DFT results

Calculations on cubic WSi₃ in #223 with r²SCAN yield an energy of formation of 0.25 eV per atom. With r²SCAN, we obtain for hexagonal IrMgBa₂O₆ in #186 a bulk modulus of 101 GPa. Calculations on cubic FeMn₃C in #221 with r²SCAN yield a shear modulus of 81 GPa and a Young's modulus of 201 GPa. With r²SCAN, we obtain for tetragonal AlNbZr₂ in #131 an energy of formation of -0.19 eV per atom. Calculations on Zr3O in P63/mmc with r²SCAN yield a bulk modulus of 128 GPa. Calculations on monoclinic Au₂Pd₂Ni in #12 with r²SCAN yield a net moment of 0.23 μB per atom. Calculations on LiSr3Ni2N3 in Cccm with r²SCAN yield a volume of 17.2 Å³ per atom. With r2SCAN+rVV10, we obtain for Ti2WO7 in P21 a computed band gap of 2.47 eV.